First-principles data

1. MoReS$_{4}$ [Pc, No. 7]: rev-vdW-DF2 V/N 17.7 Å3/atom